{"formula": "bare Re(0001)", "case": "ordered monolayer of the amine C12H27N (R-NH2 → RNH2*, R = dodecyl)", "xc": "rev-vdW-DF2", "remark": "not checked against measurements; a small difference, which magnifies errors", "differential reaction energy per molecule from 3.81 to 4.36 molecules/nm² (negative = favorable) [eV]": -1.2, "differential reaction energy per molecule from 4.36 to 5.08 molecules/nm² (negative = favorable) [eV]": -1.1}
{"formula": "bare Co(0001)", "case": "ordered monolayer of the thiol C12H10S (R-SH → RS* + ½ H2, R = biphenyl-4-yl)", "xc": "BEEF-vdW on rev-vdW-DF2 geometries", "remark": "not checked against measurements; a small difference, which magnifies errors", "differential reaction energy per molecule from 3.17 to 3.81 molecules/nm² (negative = favorable) [eV]": -2.0, "differential reaction energy per molecule from 3.81 to 4.76 molecules/nm² (negative = favorable) [eV]": -1.3}
{"formula": "bare rutile TiO2(110)", "case": "ordered monolayer of the sulfonic acid C4H10O3S (R-SO3H → RSO3* + H*, R = butyl, H* on a surface anion)", "xc": "BEEF-vdW on rev-vdW-DF2 geometries", "remark": "not checked against measurements; sensitive to the slab's thickness; a small difference, which magnifies errors; at one density or more, not every molecule is bonded to the surface; at one density or more, protons moved, so the layer isn't quite the equation's product", "differential reaction energy per molecule from 3.49 to 5.23 molecules/nm² (negative = favorable) [eV]": -0.4}
{"formula": "bare ZrN(100)", "case": "ordered monolayer of the carboxylic acid C9H18O2 (R-COOH → RCOO* + ½ H2, R = octyl)", "xc": "BEEF-vdW on rev-vdW-DF2 geometries", "remark": "not checked against measurements; a small difference, which magnifies errors", "differential reaction energy per molecule from 3.18 to 3.82 molecules/nm² (negative = favorable) [eV]": -3.3, "differential reaction energy per molecule from 3.82 to 4.77 molecules/nm² (negative = favorable) [eV]": -3.0}
{"formula": "clean α-Al2O3(1-102) surface", "case": "ordered monolayer of the sulfonic acid C8H18O3S (R-SO3H → RSO3* + H*, R = octyl, H* on a surface anion)", "xc": "r2SCAN+rVV10 on rev-vdW-DF2 geometries", "remark": "not checked against measurements; a small difference, which magnifies errors", "differential reaction energy per molecule from 2.74 to 4.11 molecules/nm² (negative = favorable) [eV]": -4.6}
{"formula": "bare AlN(10-10)", "case": "ordered monolayer of the thiol C11H25NS (R-SH → RS* + H*, R = 11-aminoundecyl, H* on a surface anion)", "xc": "rev-vdW-DF2", "remark": "not checked against measurements; a small difference, which magnifies errors", "differential reaction energy per molecule from 2.59 to 3.24 molecules/nm² (negative = favorable) [eV]": -3.9, "differential reaction energy per molecule from 3.24 to 4.32 molecules/nm² (negative = favorable) [eV]": -3.9}
{"formula": "bare tetragonal SrTiO3(001), SrO-ended", "case": "ordered monolayer of the amine C8H19N (R-NH2 → RNH2*, R = octyl)", "xc": "optB88-vdW on rev-vdW-DF2 geometries", "remark": "not checked against measurements; a small difference, which magnifies errors", "differential reaction energy per molecule from 3.30 to 4.95 molecules/nm² (negative = favorable) [eV]": -1.8}
{"formula": "bare (10-10)-oriented GaN surface", "case": "ordered monolayer of the carboxylic acid C13H26O2 (R-COOH → RCOO* + H*, R = dodecyl, H* on a surface anion)", "xc": "r2SCAN+rVV10 on rev-vdW-DF2 geometries", "remark": "not checked against measurements; a small difference, which magnifies errors", "differential reaction energy per molecule from 2.43 to 3.04 molecules/nm² (negative = favorable) [eV]": -4.6, "differential reaction energy per molecule from 3.04 to 4.06 molecules/nm² (negative = favorable) [eV]": -3.1}
{"formula": "clean Pd(111) single-crystal surface", "case": "ordered monolayer of the amine C8H19N (R-NH2 → RNH2*, R = octyl)", "xc": "optB88-vdW on rev-vdW-DF2 geometries", "remark": "not checked against measurements; r2SCAN+rVV10's magnetism here may be an artefact; a small difference, which magnifies errors", "differential reaction energy per molecule from 3.81 to 4.36 molecules/nm² (negative = favorable) [eV]": -1.0, "differential reaction energy per molecule from 4.36 to 5.09 molecules/nm² (negative = favorable) [eV]": -1.2}
{"formula": "clean Al(111) single-crystal surface", "case": "ordered monolayer of the carboxylic acid C7H6O2 (R-COOH → RCOO* + ½ H2, R = phenyl)", "xc": "optB88-vdW on rev-vdW-DF2 geometries", "remark": "not checked against measurements; a thicker slab binds a little more weakly; a small difference, which magnifies errors", "differential reaction energy per molecule from 3.63 to 4.15 molecules/nm² (negative = favorable) [eV]": -3.0, "differential reaction energy per molecule from 4.15 to 4.84 molecules/nm² (negative = favorable) [eV]": -2.5}
{"formula": "clean Ag(111) single-crystal surface", "case": "ordered monolayer of the phosphonic acid C11H23O3P (R-PO(OH)2 → RPO3H* + ½ H2, R = undec-10-enyl)", "xc": "r2SCAN+rVV10 on rev-vdW-DF2 geometries", "remark": "not checked against measurements; a small difference, which magnifies errors", "differential reaction energy per molecule from 3.47 to 3.97 molecules/nm² (negative = favorable) [eV]": -2.6, "differential reaction energy per molecule from 3.97 to 4.63 molecules/nm² (negative = favorable) [eV]": -2.0}
{"formula": "bare (110)-oriented NiAl surface", "case": "ordered monolayer of the sulfonic acid C18H38O3S (R-SO3H → RSO3* + ½ H2, R = octadecyl)", "xc": "optB88-vdW on rev-vdW-DF2 geometries", "remark": "not checked against measurements; a small difference, which magnifies errors", "differential reaction energy per molecule from 3.46 to 4.33 molecules/nm² (negative = favorable) [eV]": -4.1}
{"formula": "bare (110)-oriented RuO2 surface", "case": "ordered monolayer of the phosphonic acid C4H11O3P (R-PO(OH)2 → RPO3H* + H*, R = butyl, H* on a surface anion)", "xc": "r2SCAN+rVV10 on rev-vdW-DF2 geometries", "remark": "not checked against measurements; r2SCAN+rVV10's magnetism here may be an artefact; a small difference, which magnifies errors; at one density or more, a proton has passed between the heads, so the equation gives their average form; at one density or more, without spin, though the layer may be magnetic", "differential reaction energy per molecule from 2.55 to 3.40 molecules/nm² (negative = favorable) [eV]": -1.8}
{"formula": "clean Pt(111) single-crystal surface", "case": "ordered monolayer of the sulfonic acid C10H5F17O3S (R-SO3H → RSO3* + ½ H2, R = 1H,1H,2H,2H-perfluorodecyl)", "xc": "r2SCAN+rVV10 on rev-vdW-DF2 geometries", "remark": "not checked against measurements; a small difference, which magnifies errors", "differential reaction energy per molecule from 2.50 to 3.00 molecules/nm² (negative = favorable) [eV]": -2.2}
{"formula": "bare monoclinic ZrO2(001)", "case": "ordered monolayer of the sulfonic acid C10H5F17O3S (R-SO3H → RSO3* + H*, R = 1H,1H,2H,2H-perfluorodecyl, H* on a surface anion)", "xc": "r2SCAN+rVV10 on rev-vdW-DF2 geometries", "remark": "not checked against measurements; the surface may rebuild to a lower form; a small difference, which magnifies errors; at one density or more, includes a rearrangement of the surface", "differential reaction energy per molecule from 1.86 to 2.48 molecules/nm² (negative = favorable) [eV]": -3.6, "differential reaction energy per molecule from 2.48 to 3.73 molecules/nm² (negative = favorable) [eV]": -3.8}
{"formula": "hydroxylated rutile SnO2(110), with 4.7 terminal OH and 4.7 bridging OH per nm²", "case": "ordered monolayer of the aminosilane C12H29NSi (O-H* + R-SiMe2(NMe2) → O-SiMe2R* + HNMe2, R = octyl)", "xc": "BEEF-vdW on rev-vdW-DF2 geometries", "remark": "not checked against measurements; sensitive to the slab's thickness; a small difference, which magnifies errors", "differential reaction energy per molecule from 2.33 to 3.11 molecules/nm² (negative = favorable) [eV]": 1.5}
{"formula": "bare CoSi2(111), ending in a Si-Co-Si trilayer", "case": "ordered monolayer of the thiol C4H10S (R-SH → RS* + ½ H2, R = butyl)", "xc": "BEEF-vdW on rev-vdW-DF2 geometries", "remark": "not checked against measurements; a small difference, which magnifies errors", "differential reaction energy per molecule from 3.28 to 4.10 molecules/nm² (negative = favorable) [eV]": -0.7, "differential reaction energy per molecule from 4.10 to 5.47 molecules/nm² (negative = favorable) [eV]": 0.8}
{"formula": "clean Ta(110) single-crystal surface", "case": "ordered monolayer of the thiol C7H8S (R-SH → RS* + ½ H2, R = benzyl)", "xc": "BEEF-vdW on rev-vdW-DF2 geometries", "remark": "not checked against measurements; a small difference, which magnifies errors; at one density or more, a packing with broken molecules is lower, so the layer may not last", "differential reaction energy per molecule from 4.35 to 5.21 molecules/nm² (negative = favorable) [eV]": -0.5}
{"formula": "clean Ir(111) single-crystal surface", "case": "ordered monolayer of the carboxylic acid C12H25NO2 (R-COOH → RCOO* + ½ H2, R = 11-aminoundecyl)", "xc": "optB88-vdW on rev-vdW-DF2 geometries", "remark": "not checked against measurements; a thicker slab probably binds a little more strongly; a small difference, which magnifies errors", "differential reaction energy per molecule from 3.93 to 4.49 molecules/nm² (negative = favorable) [eV]": -2.4, "differential reaction energy per molecule from 4.49 to 5.24 molecules/nm² (negative = favorable) [eV]": -1.7}
{"formula": "pristine (110) surface of rutile GeO2", "case": "ordered monolayer of the carboxylic acid C7H6O2 (R-COOH → RCOO* + H*, R = phenyl, H* on a surface anion)", "xc": "optB88-vdW on rev-vdW-DF2 geometries", "remark": "not checked against measurements; sensitive to the slab's thickness; a small difference, which magnifies errors", "differential reaction energy per molecule from 2.80 to 3.74 molecules/nm² (negative = favorable) [eV]": -2.3, "differential reaction energy per molecule from 3.74 to 4.20 molecules/nm² (negative = favorable) [eV]": -1.6}
{"formula": "pristine (0001) surface of hexagonal La2O3", "case": "ordered monolayer of the carboxylic acid C7H6O2 (R-COOH → RCOO* + H*, R = phenyl, H* on a surface anion)", "xc": "BEEF-vdW on rev-vdW-DF2 geometries", "remark": "not checked against measurements; a small difference, which magnifies errors; at one density or more, includes a rearrangement of the surface", "differential reaction energy per molecule from 2.99 to 3.74 molecules/nm² (negative = favorable) [eV]": -1.6, "differential reaction energy per molecule from 3.74 to 4.99 molecules/nm² (negative = favorable) [eV]": -1.1}